## triclinic BeMgSi2AsP3 in P1
HSE06 hybrid DFT results
volume: 19.2 Å³/atom

## NbNaK2Se4, (100) film, film thickness ~12 Å, plane indexed on the ordered lattice, S replacing the outermost Se atoms
GGA-PBEsol results
mean distance to the nearest neighbour: 2.652 Å
height between the outermost atoms: 10.33 Å
distance from a replaced site to the nearest atom of the rest of the film: 2.261 Å

## triclinic HfSeTe in P1, neutral V(Hf) (site 1 of 5), 30-atom supercell, referenced to the pure elements
r2SCAN meta-GGA results
remark: doubtful: it includes the strain energy of another functional's geometry
formation energy: 5.10 eV

## monoclinic Ga5P3Se3 in Pm, Te(Se) (2-fold site), 1 of 9 replaced
PBEsol+D3 results
remark: doubtful: it includes the strain energy of another functional's geometry
substitution energy: 0.62 eV

## Sc2SbTe in R-3m, Zr substituting for Sc, 1 in 14
r2SCAN meta-GGA results
substitution energy: 1.13 eV

## monoclinic Co4Mn4SiGe3 in Pm
r2SCAN meta-GGA results
mean distance from Si to its 9 nearest neighbours: 2.433 Å
mean distance from Ge to its 9 nearest neighbours: 2.481 Å

## wurtzite CdS, Zr(Cd), 1 of 18 replaced
r2SCAN meta-GGA results
remark: doubtful: the moment doesn't fit the electron count, so bands are partly filled on this k-mesh
net spin moment of the cell: 1.75 μB
largest spin moment on one atom: 0.899 μB

## tetragonal ZnPd14Nb in P4/mmm, In(Pd) (site 1 of 5), 1 of 28 replaced
r2SCAN meta-GGA results
lattice constant a: 5.566 Å
lattice constant c: 7.774 Å
mean distance from the doped site to its 12 nearest neighbours: 2.808 Å
change in volume per atom: 0.753 %

## orthorhombic Ga2In2AsSb3 in Amm2, neutral V(As), 32-atom supercell, referenced to the pure elements
r²SCAN+rVV10 results
remark: doubtful: it includes the strain energy of another functional's geometry
formation energy: 2.72 eV

## orthorhombic Al4N3P in Cmc21, O(N) (site 1 of 2), 1 of 18 replaced
BEEF-vdW results
remark: doubtful: it includes the strain energy of another functional's geometry
substitution energy: -1.46 eV

## monoclinic Hf3ScTe8 in C2/m, neutral N(i), 24-site supercell
r²SCAN+D3(BJ) results
largest shift of a host atom: 0.578 Å

## hexagonal WNiP2 (10-10) in P63/mmc, 8.6 Å slab
r²SCAN+rVV10 results
work function: 5.13 eV

## NbSn3S7Se in P3m1
DFT-LDA results
density of states within about 0.4 eV of the Fermi level: 0.206 states/eV per atom

## PrLiIn5 in P4/mmm
PBEsol+U results
remark: doubtful: the run may have ended in a false, metastable or unconverged electronic or spin state
magnetic moment: 0.41 μB/atom

## tetragonal Sn2Co in I4/mcm, Sc(Co), 1 of 8 replaced
AM05 results
density of states within about 0.4 eV of the Fermi level: 0.628 states/eV per atom

## Ru5GeSi4 in P4/mmm, (110) surface, 4.1 Å film
N12 results
work function: 4.48 eV

## monoclinic MoTi11Se16 in Pm
HSE06 hybrid DFT results
density of states within about 0.4 eV of the Fermi level: 0.384 states/eV per atom

## monoclinic Pd3MgP in P21/m
GGA-PBEsol results
theoretical band gap: 0.00 eV

## rhombohedral ZnIr3Y2 in R-3m, neutral V(Ir), 24-atom supercell, referenced to the pure elements
HSE06 hybrid DFT results
remark: doubtful: it includes the strain energy of another functional's geometry
formation energy: 2.26 eV

## tetragonal SnSr2Sb2 (1 0 0) in P4/mbm, 12.3 Å slab
MS-B86bl results
theoretical band gap: 0.00 eV

## orthorhombic CuIr2La2 (1 0 0) in Immm, 6.4 Å slab
r2SCAN meta-GGA results
work function: 2.93 eV

## hexagonal SnPdAg2 (11-20) in P-6m2, 4.5 Å slab
r2SCAN meta-GGA results
work function: 4.38 eV

## hexagonal CaSr3Ba3 (0001) in P63/m, 6.9 Å slab
GGA-PBEsol results
work function: 2.47 eV

## trigonal Rh2Sc3 (0001) in P-3m1, 16.6 Å slab
HSE06 hybrid DFT results
remark: doubtful: it includes the strain energy of another functional's geometry
surface energy: 1.03 J/m2